Calculated properties

Crystal & System & Theory & Remark & Log10 of the reaction probability per collision from the gas (300 °C, if the layer doesn't block it) \\
\hline
reaction chd* → cyclo[CH2CHCHCHCHCH]* + H* on Ru(0001) precovered with 1.9 (Cp) per nm² & 1.59 nm² cell, chd: 1,3-cyclohexadiene & harmonic transition-state theory on optB88-vdW//rev-vdW-DF2 & the same calculation in rev-vdW-DF2 missed its lab check on clean surfaces' barriers; any barrier to entering the layer is left out; may be too fast, as any rise to the separated fragments isn't counted & 0.0 \\